DFT results

monoclinic zirconium oxide, Ta_Zr-O_i, charge 0, spin 1/2, about C1 symmetry, nucleus: Zr with 7 O at 2.06 to 2.30 Å, 3.12 Å from the atom with the most spin / DD-PBE0 on HSE06 geometries (remark: this charge is never the stable one; the isotropic part lacks core polarization) / anisotropic component (A∥ − A_iso)/2 of the ⁹¹Zr hyperfine tensor 0.21 MHz
ordered Hf0.5Zr0.5O2 (space group No. 7), C_O-Mg_Hf, polar orthorhombic phase, Hf and Zr in alternate (001) planes, charge -1, spin 1/2, on the O site with 2 Hf and 1 Zr at a mean 2.11 Å, about C1 symmetry, nucleus: Zr with 7 O at 2.02 to 2.28 Å and 1 C at 2.54 Å, 2.54 Å from the atom with the most spin / PBEsol on HSE06 geometries (remark: the isotropic part lacks core polarization) / anisotropic component (A∥ − A_iso)/2 of the ⁹¹Zr hyperfine tensor -1.07 MHz